First-principles data

SnF₄ (001), reaction Sn* + 4 F* + SiH4(g) → Sn vacancy + SnHF3(g) + SiH3F(g) at a top Sn atom (originally bonded to 6 F), lateral cell area of 1.65 nm²; r²SCAN+rVV10 (remark: this method missed its lab check on which materials etch); net reaction energy per atom removed: 3.54 eV
OH-terminated amorphous SiO₂ (4.1 OH/nm²), reaction O-H* + SiMe3Cl → O-SiMe3* + HCl (first ligand exchange), 1.45 nm² slab cell; rev-vdW-DF2//r²SCAN+rVV10 (remark: not checked against measurements; one patch of a glass that a learned potential made; the reference surface relaxed to a lower form); adsorption energy before reaction (negative if bound): -0.80 eV; E(separated products) − E(separated reactants): -0.22 eV; reaction energy at the most stable site found, from separated reactants to separated products: -0.29 eV; E_rxn with the gaseous product still adsorbed, relative to the separated reactants: -0.51 eV; desorption energy of the volatile product: 0.28 eV
gaseous Re(OH)4, name: tetrahydroxorhenium; r²SCAN-D4//ωB97X-D3(BJ) (remark: not checked against measurements); IP_vert: 8.20 eV; adiabatic ionization energy: 6.86 eV; EA_vert: 0.90 eV
amorphous InGaZnO₄ cooled from the melt at 3 K/ps, Ga atom (bonded to 4 O at 1.81 to 1.97 Å) (the lower in coupling of 2 such), defect-free quenched configuration #2; LAK on r²SCAN geometries (remark: such values missed their lab check; a learned potential made the glass); ⁷¹Ga QCC (C_Q): -26.7 MHz
Al (Fm-3m), Co on Al's site at the intrinsic stacking fault on (111); DFT-r2SCAN; μ(Co) at the nearest site to the fault plane: 0.41 μ_B; magnetic moment of Co far from the fault: 0.35 μ_B
dissociation step *CCHCHCCCH₂CH₂CO → *CCH₂CH₂CO + *CCHCHC on the (0001) facet of Ru; harmonic transition-state theory on r²SCAN+rVV10//rev-vdW-DF2 (remark: the same calculation in rev-vdW-DF2 missed its lab check on barriers); log10 of the forward rate coefficient in s⁻¹ at 200 °C: 7.1; log10 of the forward rate coefficient in s⁻¹ at 300 °C: 8.1; log10 of the forward rate coefficient in s⁻¹ at 400 °C: 8.8; log10 of the reverse rate coefficient in s⁻¹ per surface site at 300 °C, for unit coverages of the reacting species: 1.3
HCl on clean amorphous Al₂O₃, undissociated, 0.90 molecules/nm²; RPBE-D3//r²SCAN+rVV10 (remark: not checked against measurements; one small patch, and a learned potential made the glass; at best metastable, as a reacted form is lower in r2SCAN+rVV10); adsorption energy (negative if bound): -0.49 eV
a-HfO₂ with a surface OH coverage of 6.7 per nm², tricarbonyl(2,3-dimethylbutadiene)ruthenium adsorbed, lateral cell area 1.19 nm², under 10 Pa of gas; transition-state theory on r²SCAN+rVV10 (remark: not checked against measurements; one patch of a glass that a learned potential made); log₁₀ of the equilibrium fractional surface coverage of the undissociated molecule at 250 °C, reactions excluded: -4.8
the reaction CH3C(CH2)CH2* → CH3C(CH)CH2* + H* on Mo(321); harmonic transition-state theory on RPBE//rev-vdW-DF2; log10 of the forward rate coefficient in s⁻¹ at 200 °C: 3.2; log10 of the forward rate coefficient in s⁻¹ at 300 °C: 4.9; log10 of the forward rate coefficient in s⁻¹ at 400 °C: 6.1; log10 of the reverse rate coefficient in s⁻¹ per surface site at 300 °C, for unit coverages of the reacting species: 2.2
SiHCl₂* → SiHCl* + Cl* on Si-terminated TiSi(210) (b < c < a); rev-vdW-DF2 (remark: this method missed its lab check); activation barrier relative to the adsorbed reactant: 0.15 eV
magnesium- and zirconium-codoped wurtzite GaN, with 16.7% and 16.7% of cation sites occupied, respectively, fully relaxed Ga₃₂Mg₈Zr₈N₄₈ supercell, one special quasi-random structure; DFT (LDA) (remark: not checked against measurements); squared thickness-mode coupling factor k_t²: 11.4 %
aqueous cleavage of the Si-O bond of Si(OH)-O at a corner of the cage Si4O6, whose other corners bear H (a cluster model of SiO2) by HF2⁻, extra explicit waters: 3, etchant: 1 M, mechanism: associative; ωB97M-V/SMD//B3LYP-D4 (remark: this method missed its lab check); ΔE_el(separated reactants → reactant complex): -50.0 kJ/mol; electronic energy change from the separated reactants to the first transition state (forming the Si-F bond): -35.5 kJ/mol; ΔE_elec of the intermediate (adduct) vs. separated reactants: -68.0 kJ/mol; electronic energy of the silicon–oxygen bond cleavage transition state (TS2) referenced to the infinitely separated reactants: -46.6 kJ/mol; product complex (PC) electronic energy relative to infinitely separated reactants: -123.5 kJ/mol
zinc-blende SiGe, B interstitial defect (Bᵢ), an ordered alloy, charge -1, Cs symmetry, local vibrational mode: the 3rd highest of 5 found about its light atoms; RPBE at r²SCAN's lattice (remark: the defect has a further local mode, which wasn't calculated; may depend on the cell's size and k-points); harmonic frequency: 492 1/cm
Si–Si bond oxidation in Si(SiH₃)₂(OH)-SiH₃ (Si cluster model) by aqueous HO₂⁻, reactants plus 4 explicit H2O, etchant conc. 1 M, multistep oxidative route; ωB97M-V/C-PCM//B3LYP-D4 (remark: this method missed its lab check); ΔG‡ at 25 °C (maximum rise in G from the reactants or any prior minimum): 35.1 kJ/mol; decadic logarithm of the Eyring–Polanyi rate per bond in s⁻¹ at 25 °C with etchant at 1 mol dm⁻³: 6.6
single gas-phase pair of neutral B and Sn atoms, lowest electronic state found, head-on collision, vs. center-of-mass energy; scalar-relativistic LDA (remark: not checked against measurements); closest-approach distance at 1000 eV: 0.3982 Å; closest-approach distance at 3000 eV: 0.2525 Å
amorphous gallium-zinc oxide (1:2 Ga:Zn), O atom (bonded to 2 Ga and 2 Zn; to 1 Ga and 2 Zn without the defect; 2.73 Å from the defect) at an O vacancy holding two H (charge 0; as two H on metals; the missing O was bonded to 2 Ga and 1 Zn; nearest metals Ga at 1.8 Å, Zn at 2.0 Å, Zn at 2.5 Å, Zn at 2.6 Å and Zn at 3.5 Å); DFT-r2SCAN (remark: not checked against measurements; a learned potential made the glass; includes a lasting rearrangement of the glass; with the core hole its sign may differ); O 1s binding energy shift in the initial-state approximation, relative to the O mean in the pristine film: 0.01 eV; initial-state chemical shift of the O 1s XPS binding energy from the same atom's defect-free value: 0.12 eV